formula & symmetry & method & formation energy [eV/atom] \\
\hline
Tm6MnGe2S14 & P3 & r2SCAN & -1.75 \\